Computed values

Formula, Symmetry, Functional, Remark, net magnetic moment μ [μ_B/atom]
tetragonal Pt4Li3Ge, I4/mmm, r²SCAN, -, 0.00
cubic Ni2MgCaH6, Fm-3m, PBEsol, -, 0.00
tetragonal BiNd2O, P4/nmm, r²SCAN, 4f moments left out, 0.00
orthorhombic AlSi3O2N4H, Amm2, r²SCAN, -, 0.00
triclinic HfP2O7, P-1, PBE0, -, 0.00
Y2NBrF, P-3m1, r2SCAN+D4, -, 0.00
orthorhombic OsHoB2, Pnma, r²SCAN, 4f moments left out, 0.00
cubic Cu2Te, -, r2SCAN+D4, -, 0.00